1. reduced-density amorphous InGaZnO4 (ρ = 5.24 g cm⁻³), In atom (with a share of the trapped electrons; neighbours O at 2.12, 2.29 and 2.41 Å; nearest metal Ga at 3.07 Å; 4.04 Å from the defect) at interstitial H (charge -1; as a hydroxyl; nearest metals Ga at 2.4 Å, Zn at 2.5 Å, Ga at 3.1 Å, Ga at 3.6 Å and Zn at 3.6 Å): LAK on r2SCAN geometries (remark: such values missed their lab check, which had only other elements; a learned potential made the glass; it may ionize in a larger cell; metals trap two of the electrons, and in HSE06 such forms are almost never as stable as charge +1; includes a lasting rearrangement of the glass) QCC C_Q for In-115 -302 MHz, EFG asymmetry parameter η 0.72
2. Nb4N3 [I4/mmm], point defect Co_N, lowest-energy inequivalent site, rich limits bounded by the elemental phases or spontaneous vacancy formation, competing compounds not considered: PBEsol on r2SCAN geometries (remark: not checked against measurements) Co impurity formation energy in the Nb-rich limit, referenced to bulk Co 2.46 eV, Co impurity formation energy in the N-rich limit, referenced to bulk Co 5.18 eV
3. beta-Si3N4 [P63/m], C on N's site, 2c (on the threefold axis) N site, neutral, 1 unpaired electron, 1e20 defects/cm³, averaged over directions: r2SCAN + T-matrix and Boltzmann transport (remark: this method missed its lab check; leaves out scattering by the defect's spin or reorientation; this method makes the pure crystal's conductivity far too high) kL (T = 300 K, boundary scattering length 20 nm) 23.5 W m⁻¹ K⁻¹, kL (T = 300 K, boundary scattering length 100 nm) 59.2 W m⁻¹ K⁻¹, kL (T = 300 K, boundary scattering length 1000 nm) 124 W m⁻¹ K⁻¹
4. the reaction PhEt* + O* → cyclo[C(CHCH3)CHCHCHCHCH]* + OH* on Mo(321), PhEt: ethylbenzene: harmonic transition-state theory on rev-vdW-DF2 (remark: this method missed its lab check on barriers) 200 °C forward rate constant per site at unit coverages, log10(k/s⁻¹) 1.4, 300 °C forward rate constant per site at unit coverages, log10(k/s⁻¹) 3.3, 400 °C forward rate constant per site at unit coverages, log10(k/s⁻¹) 4.7, log10 of the site-normalized backward rate constant in s⁻¹ at unit coverages, 300 °C 1.7
5. freestanding (011)-oriented Hf0.5Zr0.5O2 thin film 6 cation layers thick, cut from the ferroelectric orthorhombic Pca2_1 phase, polar along c, Hf and Zr ordered in alternate layers, positive face with 3 adsorbed H2O minus 1 H⁺, negative face with 3 adsorbed H2O plus 1 H⁺, all per 37 Å²: r2SCAN+rVV10 (remark: not checked against measurements) percentage change from bulk in the separation of cation layers 1 and 2 (labelled from the positively polarised face) -6.1 %, percentage change from bulk in the separation of cation layers 2 and 3 (labelled from the positively polarised face) 3.1 %, percentage change from bulk in the separation of cation layers 3 and 4 (labelled from the positively polarised face) -1.3 %, percentage change from bulk in the separation of cation layers 4 and 5 (labelled from the positively polarised face) 1.9 %, percentage change from bulk in the separation of cation layers 5 and 6 (labelled from the positively polarised face) -4.9 %
6. 0.25 ML O(hcp)/Ru(0001)-(2×2), Ru atom (in C14H17Ru; bonded to 10 C) of the adsorbed product of the step Ru(EtCp)2 → C14H17Ru* + H* (Ru(EtCp)2 dissociates at a C-H bond of an ethyl's CH3), adsorbed at a surface density of 0.99 × 10¹⁴ per cm²: RPBE ΔSCF on r2SCAN+rVV10 geometries (remark: not checked against measurements; the product may have lower forms; less sure for a transition metal in a compound) core-level Ru 3d5/2 binding-energy shift (relative to Ru bonded to 10 C in gaseous Ru(EtCp)2, after adding the adsorbate-free surface's work function) -0.23 eV
7. F2/hydroxylated anatase TiO2(001), terminal OH density 4.7 nm⁻², coverage 0.78 per nm², reacted: split into 2 × F (on Ti), 1 F-F bond opened: RPBE-D3//r2SCAN+rVV10 (remark: not checked against measurements; the real surface's reconstruction is left out; other products may be lower) reactive chemisorption energy, gas-phase reference (negative = exothermic) -1.97 eV
8. alpha-quartz SiO2 [P3221], S on O's site next to interstitial H, charge +1, C1 symmetry, local vibrational mode: the highest of 2, mainly a stretch of S-H: DFT (r2SCAN) (remark: rough, as the stretch pulls hard on its neighbours) H→D isotope shift of the defect's harmonic vibrational frequency -681.3 cm^-1, harmonic H/D frequency ratio with the defect's H replaced by D 1.390, isotopic shift of the harmonic frequency on replacing ³²S with ³⁴S at one site 1.36 Å from the H atom of the defect -2.2 cm^-1